First-principles data

r²SCAN+rVV10 gives the 180° DW parallel to (10-10) in R3c LiNbO3 (180° X wall, ε_xx = ε_yy = +3%, z ∥ polar axis) (remark: not checked against measurements; the cell's two walls differ) a depinning field for rigid motion of the whole domain wall at 0 K of 2.0 MV/cm.